Simulation summary

When BaSrNi2As4 [Amm2] is calculated with DFT (r2SCAN), the number of 5p electrons per barium atom in filled states is 6.0, the band center ε_5p − EF of occupied Ba states is -13.19 eV, the number of 3d electrons per nickel atom in filled states is 8.9, the band center ε_3d − EF of occupied Ni states is -1.95 eV, the number of 4s electrons per arsenic atom in filled states is 1.8 and the band center ε_4s − EF of occupied As states is -11.05 eV.